First-principles data

r2SCAN+rVV10 gives a parallel bilayer of trigonal prismatic WSe$_{2}$ with metal over metal and anion over anion (8 GPa pressure applied perpendicular to the layers, first letter is the lowest site, anion sites in capitals) (remark: not checked against measurements) a GSFE (enthalpy) w.r.t. AbA BcB stacking of 331.92 meV per unit cell and a vertical distance between the nearest atomic planes of adjacent layers of 3.294 angstrom.
r2SCAN+rVV10 gives a parallel bilayer of H-MoTe2 in AbA AbA stacking (4 GPa pressure applied perpendicular to the layers, first letter is the lowest site, anion sites in capitals) (remark: not checked against measurements) a GSFE (enthalpy) w.r.t. AbA BcB stacking of 262.25 meV per unit cell and a vertical distance between the nearest atomic planes of adjacent layers of 3.793 angstrom.